DFT results

With GGA-PBEsol, we obtain for K2Pb2AsSb (P3m1, #156) (remark: without LO-TO splitting) a maximum zone-center phonon frequency (no LO-TO splitting) of 168 1/cm.
With PET-OMat-S (machine-learned potential), we obtain for Ni3Cu4 (C2/m, #12) (remark: without LO-TO splitting) a maximum zone-center phonon frequency (no LO-TO splitting) of 290 1/cm.
Calculations on CuIn6Sb2 (P-62m) with MACE-MPA-0 (machine-learned potential) (remark: without LO-TO splitting) yield a maximum zone-center phonon frequency (no LO-TO splitting) of 119 1/cm.
With SevenNet-l3i5+D3(BJ) (machine-learned potential), we obtain for LaSeO3F (P2_1/m, #11) (remark: without LO-TO splitting) a maximum zone-center phonon frequency (no LO-TO splitting) of 806 1/cm.
With MACE-MPA-0 (machine-learned potential), we obtain for ZrNbW2N4 (P-6m2, #187) (remark: doubtful: it relaxed to a cell whose proportions differ from the given one's by over 8%; without LO-TO splitting) a maximum zone-center phonon frequency (no LO-TO splitting) of 495 1/cm.
With GGA-PBEsol, we obtain for Co2NiGa3 (P-3m1, #164) (remark: without LO-TO splitting) a maximum zone-center phonon frequency (no LO-TO splitting) of 246 1/cm.
With GGA-PBEsol, we obtain for Ti2PdCu2 (P4/nmm, #129) (remark: without LO-TO splitting) a maximum zone-center phonon frequency (no LO-TO splitting) of 309 1/cm.
With r²SCAN, we obtain for V2MoMn (Fm-3m, #225) (remark: without LO-TO splitting) a maximum zone-center phonon frequency (no LO-TO splitting) of 294 1/cm.
Calculations on Au4Ag5 (I4/mmm, #139) with EAM (force field) (remark: without LO-TO splitting) yield a maximum zone-center phonon frequency (no LO-TO splitting) of 155 1/cm.
Calculations on CdHg4S5 (Cm, #8) with PET-MAD-S 1.6 (machine-learned potential) (remark: without LO-TO splitting) yield a maximum zone-center phonon frequency (no LO-TO splitting) of 281 1/cm.
Calculations on VAl12 (Im-3, #204) with PET-OMat-S (machine-learned potential) (remark: without LO-TO splitting) yield a maximum zone-center phonon frequency (no LO-TO splitting) of 333 1/cm.
Calculations on Sn4GeSSe9 (Cm, #8) with rVV10 (remark: without LO-TO splitting) yield a maximum zone-center phonon frequency (no LO-TO splitting) of 261 1/cm.
With GGA-PBEsol, we obtain for Fe2Pt4Ni3 (C2/m) (remark: without LO-TO splitting) a maximum zone-center phonon frequency (no LO-TO splitting) of 244 1/cm.
Calculations on Cs2PbSbH (P2_1/m, #11) with GGA-PBEsol (remark: without LO-TO splitting) yield a maximum zone-center phonon frequency (no LO-TO splitting) of 1262 1/cm.
With PET-OMat-S (machine-learned potential), we obtain for SrAu2Ga2Sn (P-3m1, #164) (remark: without LO-TO splitting) a maximum zone-center phonon frequency (no LO-TO splitting) of 150 1/cm.
With GGA-PBEsol, we obtain for Rb2HgGeSe4 (I-42m, #121) (remark: without LO-TO splitting) a maximum zone-center phonon frequency (no LO-TO splitting) of 264 1/cm.
With SevenNet-l3i5 (machine-learned potential), we obtain for Ir2Ni5Ga (Fmmm, #69) (remark: without LO-TO splitting) a maximum zone-center phonon frequency (no LO-TO splitting) of 251 1/cm.
Calculations on Zr4NiS8 (C2/m) with r²SCAN (remark: without LO-TO splitting) yield a maximum zone-center phonon frequency (no LO-TO splitting) of 343 1/cm.
Calculations on Ca2Nb2O7 (C2/m) with GGA-PBEsol (remark: without LO-TO splitting) yield a maximum zone-center phonon frequency (no LO-TO splitting) of 865 1/cm.
Calculations on SrPtPdO6 (P312) with GGA-PBEsol (remark: without LO-TO splitting) yield a maximum zone-center phonon frequency (no LO-TO splitting) of 643 1/cm.
Calculations on Ge4S2SeTe (R3m) with PET-OMat-S (machine-learned potential) (remark: without LO-TO splitting) yield a maximum zone-center phonon frequency (no LO-TO splitting) of 251 1/cm.
With GGA-PBEsol, we obtain for SrPdP (P2_13, #198) (remark: without LO-TO splitting) a maximum zone-center phonon frequency (no LO-TO splitting) of 347 1/cm.
With PET-MAD-S 1.6 (machine-learned potential), we obtain for In3BiTe4 (I4/mmm, #139) (remark: without LO-TO splitting) a maximum zone-center phonon frequency (no LO-TO splitting) of 99 1/cm.
Calculations on Pt5Al (C2/m, #12) with GGA-PBEsol (remark: without LO-TO splitting) yield a maximum zone-center phonon frequency (no LO-TO splitting) of 292 1/cm.
With PET-OMat-S (machine-learned potential), we obtain for HfZr5N5 (C2/m, #12) (remark: without LO-TO splitting) a maximum zone-center phonon frequency (no LO-TO splitting) of 516 1/cm.
Calculations on Mg2LaPd2 (I4/mmm, #139) with GGA-PBEsol (remark: without LO-TO splitting) yield a maximum zone-center phonon frequency (no LO-TO splitting) of 316 1/cm.
With GGA-PBEsol, we obtain for La3Bi7 (Cmmm, #65) (remark: without LO-TO splitting) a maximum zone-center phonon frequency (no LO-TO splitting) of 114 1/cm.
Calculations on Li4CaSb2 (R-3m, #166) with GGA-PBEsol (remark: without LO-TO splitting) yield a maximum zone-center phonon frequency (no LO-TO splitting) of 404 1/cm.
With GGA-PBEsol, we obtain for CoPt4Ni4 (I4/mmm, #139) (remark: without LO-TO splitting) a maximum zone-center phonon frequency (no LO-TO splitting) of 229 1/cm.
With GGA-PBEsol, we obtain for TaCo6Ge6 (P6/mmm, #191) (remark: without LO-TO splitting) a maximum zone-center phonon frequency (no LO-TO splitting) of 381 1/cm.
Calculations on PtNi2Cu3 (P3m1, #156) with EAM (force field) (remark: without LO-TO splitting) yield a maximum zone-center phonon frequency (no LO-TO splitting) of 287 1/cm.
With GGA-PBEsol, we obtain for BaCuSbSe3 (P2_1/m, #11) (remark: without LO-TO splitting) a maximum zone-center phonon frequency (no LO-TO splitting) of 186 1/cm.